DFT results

| formula | system | theory | lowest optical phonon at the zone centre (negative if imaginary) [cm⁻¹] |
|---|---|---|---|
| cadmium diiodide | nanosheet | DFT-r2SCAN | 30.01 |